Computed values

We ran DFT-r2SCAN on Pb5O4(SO4) in P21/c and found that its main component Vzz of the EFG tensor at S is -1.11 ×10²¹ V/m², its (Vxx − Vyy)/Vzz at the S site is 0.49, its magnitude of the S quadrupole coupling constant is 1.86 MHz and its position of the highest-frequency peak in the sulfur NQR spectrum is 0.965 MHz.